{"compound": "BaFe3(PO4)3", "space_group": "Imma", "method": "r2SCAN+U", "maximum phonon frequency [cm^-1]": 1163, "frequency of the highest longitudinal optical (LO) mode at the Γ point [cm^-1]": 1159, "mean phonon frequency [cm^-1]": 459, "Debye temperature from the first moment of the phonon density of states [K]": 880, "width of the largest phonon bandgap [cm^-1]": 246, "E_ZPE [meV/atom]": 85.3}
{"compound": "Au1 F12 Sb2 Xe2", "space_group": "P-1", "method": "r2SCAN+rVV10", "maximum phonon frequency [cm^-1]": 691, "frequency of the highest longitudinal optical (LO) mode at the Γ point [cm^-1]": 691, "mean phonon frequency [cm^-1]": 262, "Debye temperature from the first moment of the phonon density of states [K]": 502, "width of the largest phonon bandgap [cm^-1]": 112, "E_ZPE [meV/atom]": 48.7}
{"compound": "Ca3 Cu1 O6 Rh1", "space_group": "C2/c", "method": "r²SCAN", "remark": "may be too low, without LO-TO splitting", "maximum phonon frequency [cm^-1]": 642}
{"compound": "CdSnSbP", "space_group": "Cc", "method": "r2SCAN+rVV10", "remark": "may be too low, without LO-TO splitting", "maximum phonon frequency [cm^-1]": 326}
{"compound": "Mg1 Na1 O6 W1 Y1", "space_group": "P21", "method": "r²SCAN", "maximum phonon frequency [cm^-1]": 893, "frequency of the highest longitudinal optical (LO) mode at the Γ point [cm^-1]": 893, "mean phonon frequency [cm^-1]": 361, "Debye temperature from the first moment of the phonon density of states [K]": 693, "width of the largest phonon bandgap [cm^-1]": 10, "E_ZPE [meV/atom]": 67.2}
{"compound": "Ag1 Al1 S2", "space_group": "P3m1", "method": "r²SCAN", "maximum phonon frequency [cm^-1]": 482, "frequency of the highest longitudinal optical (LO) mode at the Γ point [cm^-1]": 482}
{"compound": "LaRh2Si2", "space_group": "I4/mmm", "method": "r²SCAN", "maximum phonon frequency [cm^-1]": 368, "mean phonon frequency [cm^-1]": 211, "Debye temperature from the first moment of the phonon density of states [K]": 405, "width of the largest phonon bandgap [cm^-1]": 37, "E_ZPE [meV/atom]": 39.3, "cv at 298 K [J/g·K]": 0.282, "lab value": "Debye temperature = 330 K"}
{"compound": "rocksalt ZnO", "space_group": "Fm-3m", "method": "r²SCAN", "maximum phonon frequency [cm^-1]": 544, "frequency of the highest longitudinal optical (LO) mode at the Γ point [cm^-1]": 544, "mean phonon frequency [cm^-1]": 269, "Debye temperature from the first moment of the phonon density of states [K]": 517, "width of the largest phonon bandgap [cm^-1]": 0, "E_ZPE [meV/atom]": 50.1, "lab value": "ZnO (wurtzite, P63mc): zone-centre LO phonon = 583 cm⁻¹ (E1, bulk, Raman), Debye temperature = 416 K (calorimetric, low-temperature limit)"}
{"compound": "Bi1 K1 O2", "space_group": "C2/c", "method": "r²SCAN", "maximum phonon frequency [cm^-1]": 594, "frequency of the highest longitudinal optical (LO) mode at the Γ point [cm^-1]": 591, "mean phonon frequency [cm^-1]": 234, "Debye temperature from the first moment of the phonon density of states [K]": 448, "width of the largest phonon bandgap [cm^-1]": 33, "E_ZPE [meV/atom]": 43.5}
{"compound": "Li1 Sc1 Se2", "space_group": "R-3m", "method": "r²SCAN", "maximum phonon frequency [cm^-1]": 337, "frequency of the highest longitudinal optical (LO) mode at the Γ point [cm^-1]": 337, "mean phonon frequency [cm^-1]": 168, "Debye temperature from the first moment of the phonon density of states [K]": 323, "width of the largest phonon bandgap [cm^-1]": 0, "E_ZPE [meV/atom]": 31.3}
{"compound": "Ga2 O5 P1", "space_group": "P-1", "method": "r²SCAN", "maximum phonon frequency [cm^-1]": 1207, "frequency of the highest longitudinal optical (LO) mode at the Γ point [cm^-1]": 1207, "mean phonon frequency [cm^-1]": 461, "Debye temperature from the first moment of the phonon density of states [K]": 884, "width of the largest phonon bandgap [cm^-1]": 141, "E_ZPE [meV/atom]": 85.7}
{"compound": "Cu2 Mg1 S8 Sn3", "space_group": "R-3m", "method": "r²SCAN", "maximum phonon frequency [cm^-1]": 370, "mean phonon frequency [cm^-1]": 208, "Debye temperature from the first moment of the phonon density of states [K]": 399, "width of the largest phonon bandgap [cm^-1]": 0, "E_ZPE [meV/atom]": 38.7, "cv at 298 K [J/g·K]": 0.415}